gaseous MoCpMe(CO)⁻, doublet, anion of: carbonyl(cyclopentadienyl)(methyl)molybdenum; ωB97X-D3(BJ); center-to-ligand d_min(Mo–C): 1.883 Å; longest Mo–C distance from the central atom to a ligand: 2.424 Å; angle between two Mo–C bonds: 102 deg; smallest angle at Mo between C and a Cp ring centroid: 123 deg; maximum C–Mo–Cp_cent angle: 134 deg